{"formula": "ordered Cd₀.₅Zn₀.₅Sb", "sg": "Pca2₁, No. 29", "case": "temperature: 600, bands: hse06, carriers: holes, doping: 19", "xc": "strained cells' stresses (r2SCAN+rVV10)", "longitudinal (P-wave) modulus fed into AMSET [GPa]": 84}
{"formula": "MgAl3GeN5", "sg": "P21", "case": "(001) surface", "xc": "PBEsol", "E_surf [J m⁻²]": 1.91}
{"formula": "Li2WSiN4", "sg": "I-4", "case": "(110) surface", "xc": "r2SCAN", "E_surf [J m⁻²]": 1.66}
{"formula": "Ba₃Ir", "sg": "Cmcm, No. 63", "xc": "r2SCAN", "root mean square Fermi velocity [10⁵ m/s]": 3.57, "ωp,a [eV]": 3.47, "b-axis plasma frequency [eV]": 1.89, "ħω_p,c [eV]": 2.20}